Simulation summary

An indium dopant on a gallium site (InGa) in cubic GaSb (neutral) was studied in GGA-PBEsol, where its In-Sb bond length (4 nearest Sb atoms) equals 2.78 angstrom.